Ta₂AsP, film, in (010) orientation,, ~8 Å slab cut parallel to {100} of the tetragonal parent structure, with Bi occupying the outermost As sites; DFT (LDA); average nearest-neighbour interatomic distance: 2.544 Å; vertical distance between the top and bottom atoms: 8.579 Å; nearest-neighbor distance between a substituted site and the rest of the film: 3.079 Å
orthorhombic Hf₃ZrO₈ [Pmm2, no. 25]; DFT-HSE06; calculated widest DOS gap near the Fermi level E_F: 6.135 eV; calculated ε(lowest unoccupied) − ε(highest occupied): 6.135 eV